monoclinic RhAu3Cu4(100) (C2/m, No. 12), d_slab = 6.0 Å by DFT-PBEsol → WF 5.08 eV
tetragonal Pt2Cu3 (P4/mmm, No. 123) by DFT-PBEsol → density of states within about 0.4 eV of the Fermi energy 0.794 states/eV per atom, modulus of rigidity (Hill average) 67.53 GPa, VRH-averaged elastic modulus E 183.2 GPa, single-crystal elastic constant C11 318.3 GPa, single-crystal elastic constant C12 152.6 GPa, single-crystal elastic constant C13 195.5 GPa